According to r2SCAN, an O atom (neighbours Ga at 1.82 Å (which has 3 O), Ga at 1.88 Å (4 O), Ga at 2.09 Å (6 O); 3.05 Å from the defect) at interstitial H (charge 0; as a hydroxyl; nearest metals Ga at 2.1 Å, Ga at 2.4 Å, Ga at 2.6 Å, Ga at 2.9 Å and Ga at 3.4 Å) in Ga2O3 with an amorphous structure (remark: not checked against measurements; a learned potential made the glass; this form is never the stable one in HSE06) has an isotropic component of the ¹⁷O hyperfine tensor of -68.0 MHz, a principal ¹⁷O hyperfine coupling constant of smallest magnitude of -52.0 MHz, a principal value of A(¹⁷O) with the second-largest magnitude of -53.0 MHz and a principal ¹⁷O HFCC (largest in magnitude) of -100 MHz. At the HSE06 on r2SCAN geometries level, an O atom (neighbours Ga at 1.79 Å (which has 4 O), Zn at 1.88 Å (4 O), Zn at 1.97 Å (4 O); 2.54 Å from the defect) at interstitial H (charge 0; as H on metal; nearest metals Zn at 1.8 Å, Ga at 2.4 Å, Ga at 2.6 Å, Ga at 3.1 Å and Ga at 3.3 Å) in amorphous In-Ga-Zn-O (In:Ga:Zn = 1:3:2) (remark: a learned potential made the glass; this form is never the stable one in HSE06) shows an isotropic component of the ¹⁷O hyperfine tensor of -24.3 MHz, a principal ¹⁷O hyperfine coupling constant of smallest magnitude of -6.8 MHz, a principal value of A(¹⁷O) with the second-largest magnitude of -7.1 MHz and a principal ¹⁷O HFCC (largest in magnitude) of -59.1 MHz. According to HSE06 on r2SCAN geometries, an O atom (neighbours Zn at 1.99 Å (which has 4 O), Zn at 2.00 Å (3 O), Zn at 2.01 Å (4 O), Zn at 2.15 Å (4 O); 2.68 Å from the defect) at an O vacancy (charge +1; the missing O was bonded to 4 Zn; nearest metals Zn at 1.8 Å, Zn at 2.1 Å, Zn at 2.3 Å, Zn at 2.6 Å and Zn at 3.6 Å) in a-InZnO (In:Zn = 1:5) (remark: not checked against measurements; a learned potential made the glass; it may ionize in a larger cell; this form is never the stable one in HSE06) has an isotropic component of the ¹⁷O hyperfine tensor of -48.9 MHz, a principal ¹⁷O hyperfine coupling constant of smallest magnitude of -41.9 MHz, a principal value of A(¹⁷O) with the second-largest magnitude of -42.1 MHz and a principal ¹⁷O HFCC (largest in magnitude) of -62.8 MHz. At the HSE06 on r2SCAN geometries level, an O atom (neighbours Ga at 1.83 Å (which has 4 O), Zn at 2.04 Å (4 O), Zn at 2.11 Å (4 O), In at 2.33 Å (6 O); 2.58 Å from the defect) at interstitial H (charge 0; as H on metal; nearest metals Zn at 1.7 Å, Zn at 2.7 Å, Zn at 2.8 Å, Ga at 2.9 Å and Zn at 3.0 Å) in InGaZnO4 with an amorphous structure (remark: a learned potential made the glass; this form is never the stable one in HSE06) shows an isotropic component of the ¹⁷O hyperfine tensor of -23.1 MHz, a principal ¹⁷O hyperfine coupling constant of smallest magnitude of -12.8 MHz, a principal value of A(¹⁷O) with the second-largest magnitude of -12.9 MHz and a principal ¹⁷O HFCC (largest in magnitude) of -43.6 MHz. According to LAK on r2SCAN geometries, an O atom (neighbours Ga at 1.85 Å (which has 3 O), Zn at 1.96 Å (4 O), Zn at 2.02 Å (4 O); 2.94 Å from the defect) at an O vacancy (charge +1; the missing O was bonded to 1 Ga and 2 Zn; nearest metals Ga at 1.7 Å, Zn at 1.9 Å, Zn at 2.3 Å, Zn at 3.3 Å and Zn at 3.6 Å) in a-GaZnO (Ga:Zn = 1:5) (remark: not checked against measurements; a learned potential made the glass; the structure isn't a minimum in HSE06; this form is never the stable one in HSE06) has an isotropic component of the ¹⁷O hyperfine tensor of -37.2 MHz, a principal ¹⁷O hyperfine coupling constant of smallest magnitude of -27.3 MHz, a principal value of A(¹⁷O) with the second-largest magnitude of -27.8 MHz and a principal ¹⁷O HFCC (largest in magnitude) of -56.6 MHz. At the HSE06 on r2SCAN geometries level, an O atom (neighbours Ga at 1.86 Å (which has 3 O), Ga at 1.87 Å (4 O), Zn at 2.05 Å (4 O); 2.74 Å from the defect) at an O vacancy (charge +1; the missing O was bonded to 3 Ga; nearest metals Ga at 1.5 Å, Ga at 1.9 Å, Ga at 2.2 Å, Ga at 3.2 Å and Ga at 3.6 Å) in amorphous Ga-Zn oxide (Ga:Zn = 5:1) (remark: not checked against measurements; a learned potential made the glass; this form is never the stable one in HSE06) shows an isotropic component of the ¹⁷O hyperfine tensor of -65.0 MHz, a principal ¹⁷O hyperfine coupling constant of smallest magnitude of -49.0 MHz, a principal value of A(¹⁷O) with the second-largest magnitude of -49.0 MHz and a principal ¹⁷O HFCC (largest in magnitude) of -97.0 MHz. According to HSE06 on r2SCAN geometries, an O atom (neighbours Ga at 1.81 Å (which has 4 O), Ga at 1.88 Å (3 O), Zn at 1.93 Å (4 O); 2.65 Å from the defect) at an O vacancy (charge +1; the missing O was bonded to 2 Ga and 2 Zn; nearest metals Ga at 1.7 Å, Zn at 2.4 Å, Zn at 2.7 Å, Ga at 2.9 Å and Zn at 3.3 Å) in amorphous Ga-Zn oxide (Ga:Zn = 1:2) (remark: not checked against measurements; a learned potential made the glass; it may ionize in a larger cell; this form is never the stable one in HSE06) has an isotropic component of the ¹⁷O hyperfine tensor of -79.0 MHz, a principal ¹⁷O hyperfine coupling constant of smallest magnitude of -67.0 MHz, a principal value of A(¹⁷O) with the second-largest magnitude of -67.0 MHz and a principal ¹⁷O HFCC (largest in magnitude) of -103 MHz. At the r2SCAN level, an O atom (neighbours Zn at 1.90 Å (which has 4 O), Zn at 1.96 Å (4 O), In at 2.10 Å (5 O), Zn at 2.13 Å (4 O); 2.4 Å from the defect) at interstitial H (charge 0; as H on metal; nearest metals Zn at 1.7 Å, In at 2.2 Å, Zn at 2.4 Å, Zn at 2.6 Å and Zn at 3.2 Å) in amorphous In-Ga-Zn-O (In:Ga:Zn = 1:1:2) (remark: a learned potential made the glass; the structure isn't a minimum in HSE06; this form is never the stable one in HSE06) shows an isotropic component of the ¹⁷O hyperfine tensor of -47.9 MHz, a principal ¹⁷O hyperfine coupling constant of smallest magnitude of -27.8 MHz, a principal value of A(¹⁷O) with the second-largest magnitude of -28.2 MHz and a principal ¹⁷O HFCC (largest in magnitude) of -87.6 MHz. At the r2SCAN level, an O atom (neighbours Zn at 1.96 Å (which has 4 O), Zn at 2.01 Å (4 O), In at 2.09 Å (4 O), In at 2.35 Å (5 O); 2.66 Å from the defect) at an O vacancy (charge +1; the missing O was bonded to 2 In and 2 Zn; nearest metals In at 2.0 Å, Zn at 2.1 Å, In at 2.2 Å, Zn at 2.9 Å and Zn at 3.5 Å) in a-InZnO (In:Zn = 1:2) (remark: not checked against measurements; a learned potential made the glass; it may ionize in a larger cell; this form is never the stable one in HSE06) shows an isotropic component of the ¹⁷O hyperfine tensor of -50.7 MHz, a principal ¹⁷O hyperfine coupling constant of smallest magnitude of -44.0 MHz, a principal value of A(¹⁷O) with the second-largest magnitude of -44.3 MHz and a principal ¹⁷O HFCC (largest in magnitude) of -63.9 MHz. At the HSE06 on r2SCAN geometries level, an O atom (neighbours Ga at 1.90 Å (which has 3 O), Zn at 1.98 Å (4 O), Zn at 2.08 Å (4 O), Zn at 2.09 Å (4 O); 3.1 Å from the defect) at an O vacancy (charge +1; the missing O was bonded to 2 Ga and 2 Zn; nearest metals Ga at 1.8 Å, Ga at 1.8 Å, Zn at 2.3 Å, Zn at 2.4 Å and Zn at 3.5 Å) in a-GaZnO (Ga:Zn = 1:1) (remark: not checked against measurements; a learned potential made the glass; this form is never the stable one in HSE06) shows an isotropic component of the ¹⁷O hyperfine tensor of -59.5 MHz, a principal ¹⁷O hyperfine coupling constant of smallest magnitude of -49.4 MHz, a principal value of A(¹⁷O) with the second-largest magnitude of -49.8 MHz and a principal ¹⁷O HFCC (largest in magnitude) of -79.2 MHz. According to HSE06 on r2SCAN geometries, an O atom (neighbours Ga at 1.83 Å (which has 5 O), Zn at 1.94 Å (4 O), Zn at 2.04 Å (5 O); 2.35 Å from the defect) at an O vacancy holding two H (charge +1; as two H on metals; the missing O was bonded to 3 Ga and 1 Zn; nearest metals Ga at 1.8 Å, Ga at 2.0 Å, Ga at 2.4 Å, Zn at 2.5 Å and Ga at 3.5 Å) in amorphous In-Ga-Zn-O (In:Ga:Zn = 1:4:1) (remark: a learned potential made the glass; the structure isn't a minimum in HSE06; this form is never the stable one in HSE06) has an isotropic component of the ¹⁷O hyperfine tensor of -25.3 MHz, a principal ¹⁷O hyperfine coupling constant of smallest magnitude of -14.2 MHz, a principal value of A(¹⁷O) with the second-largest magnitude of -14.3 MHz and a principal ¹⁷O HFCC (largest in magnitude) of -47.6 MHz. At the HSE06 on r2SCAN geometries level, an O atom (neighbours In at 2.12 Å (which has 5 O), In at 2.14 Å (5 O), Zn at 2.14 Å (5 O), In at 2.23 Å (6 O); 3.18 Å from the defect) at an O vacancy (charge +1; the missing O was bonded to 1 In, 2 Ga and 1 Zn; nearest metals Ga at 1.8 Å, In at 1.9 Å, Ga at 2.5 Å, Zn at 2.6 Å and Ga at 3.8 Å) in amorphous In-Ga-Zn-O (In:Ga:Zn = 1:2:1) (remark: not checked against measurements; a learned potential made the glass; this form is never the stable one in HSE06) shows an isotropic component of the ¹⁷O hyperfine tensor of -27.2 MHz, a principal ¹⁷O hyperfine coupling constant of smallest magnitude of -17.6 MHz, a principal value of A(¹⁷O) with the second-largest magnitude of -17.8 MHz and a principal ¹⁷O HFCC (largest in magnitude) of -46.2 MHz. According to HSE06 on r2SCAN geometries, an O atom (neighbours Ga at 1.87 Å (which has 3 O), Ga at 1.95 Å (5 O), Zn at 2.10 Å (4 O), Ga at 2.20 Å (5 O); 2.94 Å from the defect) at an O vacancy (charge +1; the missing O was bonded to 2 Ga and 2 Zn; nearest metals Ga at 1.8 Å, Ga at 2.0 Å, Zn at 2.5 Å, Zn at 2.5 Å and Zn at 2.8 Å) in amorphous Ga-Zn oxide (Ga:Zn = 2:1) (remark: not checked against measurements; a learned potential made the glass; this form is never the stable one in HSE06) has an isotropic component of the ¹⁷O hyperfine tensor of -56.1 MHz, a principal ¹⁷O hyperfine coupling constant of smallest magnitude of -45.8 MHz, a principal value of A(¹⁷O) with the second-largest magnitude of -45.9 MHz and a principal ¹⁷O HFCC (largest in magnitude) of -76.4 MHz. According to HSE06 on r2SCAN geometries, an O atom (neighbours Ga at 1.80 Å (which has 3 O), Zn at 1.98 Å (4 O), In at 2.13 Å (6 O); 2.23 Å from the defect) at an O vacancy (charge +1; the missing O was bonded to 2 In and 1 Ga; nearest metals Ga at 1.7 Å, In at 2.2 Å, In at 2.4 Å, Ga at 3.2 Å and Zn at 3.4 Å) in amorphous In-Ga-Zn-O (In:Ga:Zn = 3:1:2) (remark: not checked against measurements; a learned potential made the glass; it may ionize in a larger cell; this form is never the stable one in HSE06) has an isotropic component of the ¹⁷O hyperfine tensor of -38.1 MHz, a principal ¹⁷O hyperfine coupling constant of smallest magnitude of -27.1 MHz, a principal value of A(¹⁷O) with the second-largest magnitude of -27.4 MHz and a principal ¹⁷O HFCC (largest in magnitude) of -59.7 MHz. According to HSE06 on r2SCAN geometries, an O atom (neighbours Ga at 1.80 Å (which has 3 O), In at 2.20 Å (6 O), In at 2.22 Å (6 O); 2.91 Å from the defect) at an O vacancy (charge +1; the missing O was bonded to 1 In and 2 Ga; nearest metals Ga at 1.7 Å, In at 2.1 Å, Ga at 2.4 Å, Ga at 2.7 Å and Ga at 3.5 Å) in a-InGaO (In:Ga = 3:1) (remark: not checked against measurements; a learned potential made the glass; this form is never the stable one in HSE06) has an isotropic component of the ¹⁷O hyperfine tensor of -47.4 MHz, a principal ¹⁷O hyperfine coupling constant of smallest magnitude of -26.4 MHz, a principal value of A(¹⁷O) with the second-largest magnitude of -27.2 MHz and a principal ¹⁷O HFCC (largest in magnitude) of -88.6 MHz. According to LAK on r2SCAN geometries, an O atom (neighbours Zn at 1.91 Å (which has 3 O), In at 2.24 Å (6 O), In at 2.26 Å (5 O), In at 2.43 Å (4 O); 2.39 Å from the defect) at an O vacancy (charge +1; the missing O was bonded to 1 In and 2 Zn; nearest metals Zn at 1.8 Å, In at 2.0 Å, Zn at 2.3 Å, Zn at 3.4 Å and Zn at 3.5 Å) in amorphous In-Zn oxide (In:Zn = 1:1) (remark: not checked against measurements; a learned potential made the glass; this form is never the stable one in HSE06) has an isotropic component of the ¹⁷O hyperfine tensor of -51.8 MHz, a principal ¹⁷O hyperfine coupling constant of smallest magnitude of -40.9 MHz, a principal value of A(¹⁷O) with the second-largest magnitude of -41.1 MHz and a principal ¹⁷O HFCC (largest in magnitude) of -73.5 MHz. According to HSE06 on r2SCAN geometries, an O atom (neighbours Zn at 1.91 Å (which has 4 O), Zn at 1.98 Å (4 O), Zn at 1.99 Å (5 O), Zn at 2.05 Å (5 O); 3.42 Å from the defect) at an O vacancy (charge +1; the missing O was bonded to 1 In and 3 Zn; nearest metals Zn at 1.9 Å, Zn at 1.9 Å, Zn at 2.5 Å, In at 2.6 Å and In at 3.3 Å) in amorphous In-Zn oxide (In:Zn = 1:3) (remark: not checked against measurements; a learned potential made the glass; it may ionize in a larger cell; this form is never the stable one in HSE06) has an isotropic component of the ¹⁷O hyperfine tensor of -35.1 MHz, a principal ¹⁷O hyperfine coupling constant of smallest magnitude of -29.1 MHz, a principal value of A(¹⁷O) with the second-largest magnitude of -29.4 MHz and a principal ¹⁷O HFCC (largest in magnitude) of -46.8 MHz. At the LAK on r2SCAN geometries level, an O atom (neighbours Ga at 1.87 Å (which has 3 O), Zn at 2.08 Å (5 O), In at 2.12 Å (6 O), In at 2.28 Å (6 O); 3.2 Å from the defect) at an O vacancy (charge +1; the missing O was bonded to 1 In, 1 Ga and 1 Zn; nearest metals Ga at 1.9 Å, Zn at 2.4 Å, In at 2.5 Å, Zn at 2.9 Å and In at 3.5 Å) in amorphous In-Ga-Zn-O (In:Ga:Zn = 4:2:3) (remark: not checked against measurements; a learned potential made the glass; it may ionize in a larger cell; this form is never the stable one in HSE06) shows an isotropic component of the ¹⁷O hyperfine tensor of -52.1 MHz, a principal ¹⁷O hyperfine coupling constant of smallest magnitude of -44.0 MHz, a principal value of A(¹⁷O) with the second-largest magnitude of -44.2 MHz and a principal ¹⁷O HFCC (largest in magnitude) of -68.2 MHz. According to r2SCAN, an O atom (neighbours Ga at 1.85 Å (which has 3 O), Zn at 1.90 Å (3 O), Zn at 1.97 Å (4 O); 3.13 Å from the defect) at an O vacancy (charge +1; the missing O was bonded to 1 Ga and 2 Zn; nearest metals Ga at 1.7 Å, Zn at 2.0 Å, Zn at 2.1 Å, Zn at 3.0 Å and Ga at 3.5 Å) in amorphous In-Ga-Zn-O (In:Ga:Zn = 2:1:3) (remark: not checked against measurements; a learned potential made the glass; this form is never the stable one in HSE06) has an isotropic component of the ¹⁷O hyperfine tensor of -39.1 MHz, a principal ¹⁷O hyperfine coupling constant of smallest magnitude of -26.9 MHz, a principal value of A(¹⁷O) with the second-largest magnitude of -27.4 MHz and a principal ¹⁷O HFCC (largest in magnitude) of -63.1 MHz. At the HSE06 on r2SCAN geometries level, an O atom (neighbours Ga at 1.96 Å (which has 5 O), Ga at 1.97 Å (5 O), In at 2.21 Å (4 O), In at 2.28 Å (6 O); 3.82 Å from the defect) at an O vacancy holding one H (charge 0; as H on metal; the missing O was bonded to 1 In, 1 Ga and 1 Zn; nearest metals Ga at 1.9 Å, In at 2.0 Å, Zn at 2.3 Å, In at 2.8 Å and Ga at 3.0 Å) in amorphous In-Ga-Zn-O (In:Ga:Zn = 3:2:1) (remark: not checked against measurements; a learned potential made the glass; it may ionize in a larger cell; this form is never the stable one in HSE06) shows an isotropic component of the ¹⁷O hyperfine tensor of -68.7 MHz, a principal ¹⁷O hyperfine coupling constant of smallest magnitude of -58.3 MHz, a principal value of A(¹⁷O) with the second-largest magnitude of -58.4 MHz and a principal ¹⁷O HFCC (largest in magnitude) of -89.5 MHz. At the r2SCAN level, an O atom (neighbours Ga at 1.84 Å (which has 3 O), In at 2.10 Å (6 O), In at 2.11 Å (5 O); 3.34 Å from the defect) at an O vacancy (charge +1; the missing O was bonded to 2 In and 2 Ga; nearest metals Ga at 1.8 Å, In at 2.5 Å, Ga at 2.6 Å, In at 2.8 Å and Ga at 3.4 Å) in a-InGaO (In:Ga = 2:1) (remark: not checked against measurements; a learned potential made the glass; it may ionize in a larger cell; this form is never the stable one in HSE06) shows an isotropic component of the ¹⁷O hyperfine tensor of -46.4 MHz, a principal ¹⁷O hyperfine coupling constant of smallest magnitude of -40.4 MHz, a principal value of A(¹⁷O) with the second-largest magnitude of -40.9 MHz and a principal ¹⁷O HFCC (largest in magnitude) of -57.9 MHz.